HSE06 hybrid DFT gives H at an interstitial site in amorphous InGaZnO4 formed by cooling at 3 K/ps (remark: a learned potential made the glass; the activation energy is too high, to judge by measurements) a std. dev. over samples of the long-range hopping barrier from the deepest site, charge +1 of 0.09 eV. HISS gives a-In-Sn-Zn-O (In:Sn:Zn = 4:1:1) containing an H_i defect (remark: a learned potential made the glass; the activation energy is too high, to judge by measurements on In-Ga-Zn oxides) a std. dev. over samples of the long-range hopping barrier from the deepest site, charge +1 of 0.24 eV.